First-principles data

gas-phase dissociation Me2NNH2⁺ → (CH3)2NNH + H⁺, parent molecule: 1,1-dimethylhydrazine | ωB97M-V//ωB97X-D3(BJ) (remark: not checked against measurements) | energy of dissociation at 0 K: 9.64 eV
rhombohedral BaO3Ti, Ga-on-Ti substitution (Ga_Ti) | DFT (r2SCAN) | QTAIM charge of the Ga atom with the defect in the +1 charge state: 2.01 e | QTAIM charge of the Ga atom with the defect in the -1 charge state: 1.97 e